Computed values

rev-vdW-DF2 run on additional Cl adatom on Ru(0001) already carrying 7.9 Cl atoms/nm², cell cross-section 1.02 nm^2 finished: Bader charge on the adsorbate (net) = -0.40 e, Δφ on adsorption = 0.34 eV, top harmonic vibrational frequency of the adsorbed species = 244 cm-1
rev-vdW-DF2 run on CH₃ on acac-precovered Rh(111) (1.9 acac/nm²), 1.57 nm² cell, acac: acetylacetonate finished: Bader charge on the adsorbate (net) = -0.12 e, Δφ on adsorption = -0.02 eV, top harmonic vibrational frequency of the adsorbed species = 3022 cm-1
r²SCAN+rVV10 run on HexSH adsorbed on amorphous SiO2 with 4.1 Si-CH3 per nm², coverage 0.69 per nm², intact (remark: one small patch, and a learned potential made the glass) finished: Bader charge on the adsorbate (net, positive for electron loss) = 0.02 e, adsorption-induced vacuum level shift = 0.17 eV
rev-vdW-DF2 run on NHN adsorbate on Mo(110) finished: Bader charge on the adsorbate (net) = -1.27 e, work function change upon adsorption at one adsorbate per 1.12 nm² = -0.27 eV, top harmonic vibrational frequency of the adsorbed species = 3336 cm-1
r²SCAN+rVV10 run on Mo(NtBu)2(NMe2)2 adsorbed on Si(100)-(2×1), with one H on each dimer atom, coverage 0.42 per nm², intact finished: Bader charge on the adsorbate (net, positive for electron loss) = -0.01 e, adsorption-induced vacuum level shift = -0.09 eV
r²SCAN+rVV10 run on SiMe3(NMe2) adsorbed on hydroxylated monoclinic HfO2(-111), with 2.3 terminal OH and 2.3 bridging OH per nm², coverage 0.76 per nm², intact finished: Bader charge on the adsorbate (net, positive for electron loss) = 0.07 e, adsorption-induced vacuum level shift = -0.58 eV
r²SCAN+rVV10 run on CF4 adsorbed on bare Ir(111), coverage 0.98 per nm², intact finished: Bader charge on the adsorbate (net, positive for electron loss) = -0.04 e, ΔΦ = -0.13 eV
rev-vdW-DF2 run on Hf(NH2)(HI)I2 adsorbed on Hf/N-terminated HfN(100) (remark: the program warned about an electronic state) finished: Bader charge on the adsorbate (net) = -0.76 e, work function change upon adsorption at one adsorbate per 1.03 nm² = 1.13 eV, top harmonic vibrational frequency of the adsorbed species = 3417 cm-1
r²SCAN+rVV10 run on Ni(PF₃)₄ adsorbed on the hydroxylated (0001) surface of α-Al₂O₃, with 15.3 bridging OH groups per nm², undissociated, 0.73 molecules/nm² finished: Bader charge on the adsorbate (net, positive for electron loss) = -0.04 e, adsorption-induced vacuum level shift = 0.22 eV
rev-vdW-DF2 run on CH₃NC(CH₃)NC adsorbate on Cu(111) finished: Bader charge on the adsorbate (net) = -0.51 e, work function change upon adsorption at one adsorbate per 0.9 nm² = -1.15 eV, top harmonic vibrational frequency of the adsorbed species = 3064 cm-1
r²SCAN+rVV10 run on HfCp(NMe2)3 adsorbed on β-Si3N4(0001) with 6.0 NH2 and 6.0 NH per nm², coverage 0.67 per nm², intact finished: Bader charge on the adsorbate (net, positive for electron loss) = 0.00 e, adsorption-induced vacuum level shift = -0.02 eV
rev-vdW-DF2 run on TaH3Cp adsorbed on N-terminated ε-TaN(10-11) finished: Bader charge on the adsorbate (net) = 0.11 e, work function change upon adsorption at one adsorbate per 1.12 nm² = -0.68 eV, top harmonic vibrational frequency of the adsorbed species = 3165 cm-1
r²SCAN+rVV10 run on RuO₄ adsorbed on TiN(111) whose next N layer is made up entirely of O, with one H per three O, attached to O, undissociated, 1.08 molecules/nm² (remark: partly dissociated, with a bond stretched by over 18%; an idealized termination; a bond of the surface opens) finished: Bader charge on the adsorbate (net, positive for electron loss) = -2.12 e, ΔΦ = 1.40 eV
rev-vdW-DF2 run on adsorbed PF on Al-terminated RuAl(100) (remark: some starts fell apart, so it may be short-lived) finished: Bader charge on the adsorbate (net) = -1.60 e, work function change upon adsorption at one adsorbate per 1.07 nm² = 0.99 eV, top harmonic vibrational frequency of the adsorbed species = 617 cm-1